r²SCAN+rVV10 predicts that IPA adsorbed on bare Al(111) (intact molecule, surface coverage 0.91 nm^-2) has an adsorbate-induced work function change of -1.05 eV.
rev-vdW-DF2 gives the C2H2 adsorbate on the RhAl(110) slab with mixed Al–Rh termination and a pre-existing Al adlayer of 15.8 atoms/nm² (periodic surface cell of 1.01 square nanometres) (remark: the surface itself rearranges) a change in work function due to adsorption of -0.26 eV and a harmonic ν_max of the adsorbate of 3020 cm⁻¹.
rev-vdW-DF2 predicts that CH3CH adsorbed on Al-terminated Al3Ti(110) precovered with 10.7 C per nm² (1.4 nm² cell) (remark: the surface itself rearranges; the layer rearranges into a lower form than its reference; the layer has a lower arrangement that the search missed; may include a further rebuilding of the surface) has a change in work function due to adsorption of 0.08 eV and a harmonic ν_max of the adsorbate of 2958 cm⁻¹.